- intermetallic Ca2Pd2Cd (Immm), r2SCAN-relaxed structure, a < b < c: HSE06 + Boltzmann transport with a constant mean free path (remark: the same calculation in r2SCAN missed its lab check) single-band carrier concentration at 295 K from the absolute value of the mean RH 13.0 ×10²² cm⁻³, Hall mobility at 295 K normalized to a 1 nm mean free path 0.345 cm2/V·s
- layered hexagonal AlN (layers constrained to be planar) with 25% of all cations replaced by Sc, exclusively in alternate basal planes, supercell of Al36Sc12N48, σij = 0 for all components: DFT-PBEsol (remark: not checked against measurements) ΔE relative to wurtzite 92.8 meV per formula unit